Simulation summary

Within PBEsol, cubic ZrCrNi4 (F-43m) (remark: not the ground state) is found to have a lattice constant a of 6.702 angstrom.